| formula | space group | method | result |
|---|---|---|---|
| YAgO3 | #57 | r2SCAN meta-GGA | effective mass of electrons along the crystallographic c axis 1.0 m0; b-axis electron effective mass 8.6 m0; electron effective mass along a 9.2 m0 |
| FeIrCl6 | #163 | r²SCAN+U+rVV10 | in-plane (ab) electron effective mass 30 m0 |
| CdMoTeO6 | #113 | r²SCAN+rVV10 | in-plane (ab) electron effective mass 1.1 m0; effective mass of electrons along the crystallographic c axis 16 m0 |
| NaPt2Se3 | #186 | r2SCAN meta-GGA | in-plane (ab) electron effective mass 0.37 m0; effective mass of electrons along the crystallographic c axis 1.4 m0 |